{"compound": "HfTiSb", "space_group": "#129", "method": "PET-MAD-S 1.6 (machine-learned potential)", "Hill shear modulus [GPa]": 19.47, "isotropic Young's modulus in the Voigt–Reuss–Hill (VRH) scheme [GPa]": 55.23, "single-crystal elastic constant C11 [GPa]": 117.2, "single-crystal elastic constant C12 [GPa]": 116.1, "single-crystal elastic constant C13 [GPa]": 92.17, "single-crystal elastic constant C33 [GPa]": 181.6}